DFT results

| crystal | symmetry | method | cell volume per atom [Å³/atom] |
|---|---|---|---|
| SrZn2Ge2 | #129 | r2SCAN meta-GGA | 20 |
| Zn4Si3GeO12 | #146 | DFT (PBEsol) | 9 |